Calculated properties

TiZrBa2O6 (P4mm), cell parameters taken from Pb2ZrTiO6
functional: GGA-PBE
lowest optical phonon frequency at Γ (imaginary shown as negative): -83.42 1/cm
relative permittivity ε_r (electronic contribution, averaged over directions): 5.132
static refractive index n(0) averaged over directions: 2.265
refractive index difference n_e − n_o: -0.134

HfMgAs2 (R-3m)
functional: PET-OMAD-S (machine-learned potential)
bulk modulus K: 78 GPa

VPdSi (P-62m)
functional: vdW-DF-C09
remark: not the ground state; doubtful: it includes the strain energy of another functional's geometry
formation energy per atom: -0.45 eV/atom

CuInO (Cmme)
functional: GGA-PBEsol
remark: doubtful: it relaxed to a cell whose proportions differ from the given one's by over 8%
bulk modulus K: 49 GPa

Ni5Pd3Si8 (Pm), (010) in-plane biaxial strain of +3%
functional: GGA-PBE
longest Si bond length in the first coordination shell: 2.692 angstrom
perpendicular strain ε_⊥ along the (010) normal: -4.983 %

LaLuO3 (P3m1)
functional: WC
cell volume per atom: 14.3 Å^3/atom

AlIrRuTi (P4mm), under uniaxial strain of +3% in the [001] direction
functional: PET-MAD-S 1.6 (machine-learned potential)
energy relative to the unstrained structure: 13.37 meV/atom
uniaxial normal stress (compression negative): 9.565 GPa

Ca2TeSe (P4/nmm)
functional: GGA-PBEsol
cell volume per atom: 28.4 Å^3/atom

ScAg2Cd (Fm-3m)
functional: r²SCAN
lowest optical phonon frequency at Γ (imaginary shown as negative): 95.40 1/cm

Ba3Ru2SnO9 (Cmmm)
functional: GGA-PBE
formation energy per atom: -1.87 eV/atom

AgInCr4Se8 (F-43m)
functional: GGA-PBE
average DOS within approximately ±0.4 eV of the Fermi level: 0.101 states/eV per atom
spin polarisation near the Fermi level: 50.91 %
largest on-site spin moment: 3.014 μ_B

ZnMgSeTe (P3m1)
functional: GGA-PBEsol
cell volume per atom: 27.3 Å^3/atom

CoAg2Cu (P2/m), -1.6% biaxial strain in the (010) plane
functional: GGA-PBEsol
average DOS within approximately ±0.2 eV of the Fermi level: 0.940 states/eV per atom
Fermi velocity averaged over the Fermi surface: 2.874 10⁵ m/s
spin polarisation near the Fermi level: -69.48 %
largest on-site spin moment: 1.644 μ_B
energy relative to the unstrained structure: 6.319 meV/atom

CoMnAsBr (P3m1), under an applied pressure of 4 GPa
functional: DFT-LDA
total magnetic moment per atom: 0.70 Bohr magnetons per atom

Si2CGe (P3m1)
functional: GFN1-xTB (tight binding)
average DOS within approximately ±0.4 eV of the Fermi level: 0.192 states/eV per atom

AlZn2Pt3 (P4/mmm)
functional: PW91
theoretical band gap: 0.00 eV